First-principles data

formula, case, functional, remark, result
Si impurity at the Σ9 (221)[1-10] symmetric tilt grain boundary in face-centered cubic Cu, one solute atom per 0.77 nm², PBEsol, only its sign in r2SCAN was checked against measurements, "Δ(2γ_int) per solute atom in the Rice-Wang model, solute at its most stable site on either fracture surface (negative = embrittling) -0.13 eV"
solute Re at a Σ = 3 (110) twist boundary in BCC Mo, one solute atom per 0.84 nm², RPBE, only its sign in r2SCAN was checked against measurements, "Rice-Wang change in work of separation per solute atom, solute left in its as-cleaved position (negative if embrittling) 0.13 eV"